Computed values

PBE+D3(BJ) gives a 2D sheet of BiAsS3 (remark: doubtful: it includes the strain energy of another functional's geometry) a ΔHf of -0.21 eV/atom.
PBEsol predicts that trigonal TiMoN2 (P-3m1, trigonal) has a ΔHf of -1.20 eV/atom.
RPBE gives FePtNi2 (P3m1) a ΔHf of -0.02 eV/atom.
rev-vdW-DF2 predicts that wurtzite ZnS has a ΔHf of -0.92 eV/atom. In experiments on ZnS (phase not stated), the formation enthalpy is -202.9 kJ/mol (298.16 K).
r2SCAN+D3(BJ) predicts that trigonal Ge11C (P3m1, trigonal) has a ΔHf of 0.23 eV/atom.
PBE gives monoclinic Sc2GeSiO7 (Cm, monoclinic) a ΔHf of -2.83 eV/atom.
PET-MAD-S 1.6 (machine-learned potential) gives trigonal ZrSiCSn (P3m1, trigonal) a ΔHf of 0.55 eV/atom.
MACE-MPA-0 (machine-learned potential) gives cubic LiAgZn2 (Fm-3m, cubic) a ΔHf of -0.18 eV/atom.
LDA gives tetragonal Sn2CO2 (I-4m2, tetragonal) (remark: doubtful: it includes the strain energy of another functional's geometry) a ΔHf of -0.55 eV/atom.
PBEsol predicts that rhombohedral CuAlSn2O6 (R3, rhombohedral) has a ΔHf of -1.75 eV/atom.
PBE gives trigonal Cd3Be3SSe5 (P3m1, trigonal) a ΔHf of -0.61 eV/atom.
LDA predicts that WMoO4 (P21/c) (remark: doubtful: it includes the strain energy of another functional's geometry) has a ΔHf of -2.28 eV/atom.
r2SCAN+rVV10 gives Ba3Fe2O5Se (P4/mmm) (remark: doubtful: it includes the strain energy of another functional's geometry) a ΔHf of -2.30 eV/atom.
r2SCAN predicts that cubic double perovskite BaBiO3 (remark: doubtful: it includes the strain energy of another functional's geometry) has a ΔHf of -2.01 eV/atom.
r2SCAN+rVV10 predicts that L12 Pt3Zn (remark: doubtful: it includes the strain energy of another functional's geometry) has a ΔHf of -0.36 eV/atom.
PBEsol gives trigonal InGa2PAs2 (P3m1, trigonal) a ΔHf of -0.26 eV/atom.
rev-vdW-DF2 gives tetragonal InGaTe2 (I4/mcm, tetragonal) (remark: doubtful: it includes the strain energy of another functional's geometry) a ΔHf of -0.20 eV/atom.
PBE predicts that rhombohedral YSc2Ga2N5 (R3m, rhombohedral) has a ΔHf of -1.01 eV/atom.
PET-OMAD-S (machine-learned potential) gives trigonal GaInSb2 (P3m1, trigonal) a ΔHf of -0.08 eV/atom.
PBE gives CaHfAu2Sn4 (P4/mmm) (remark: doubtful: it includes the strain energy of another functional's geometry) a ΔHf of -0.31 eV/atom.
LAK predicts that rhombohedral PbSiSb2 (R3m, rhombohedral) (remark: doubtful: it includes the strain energy of another functional's geometry) has a ΔHf of 0.19 eV/atom.
TPSS gives Ba2SrZr3O9 (Cmmm) (remark: doubtful: it includes the strain energy of another functional's geometry) a ΔHf of -3.36 eV/atom.
PBEsol predicts that orthorhombic Hf3Ti3AuAl2 (Amm2, orthorhombic) has a ΔHf of -0.27 eV/atom.
PBE+U gives Co3AlF12 (Im-3m) a ΔHf of -2.56 eV/atom.